Simulation summary

bare W(110) slab, reaction Mo(PhEt)2 → C16H19Mo* + H* (by C-H scission; Mo(PhEt)2 = bis(ethylbenzene)molybdenum) at a full inhibitor layer of bis(dimethylamino)dimethylsilane (bound by SiMe2(NMe2)2 → SiC4H12N* + C2H6N*; 1.3 per nm²), less one molecule per cell,, surface cell area 1.48 nm² | r2SCAN+rVV10 | Bader partial charge on the reacting W atom in the transition-state structure: 0.19 e | Bader partial charge on the reacting C atom in the transition-state structure: -0.38 e | Bader partial charge on the reacting H atom in the transition-state structure: -0.12 e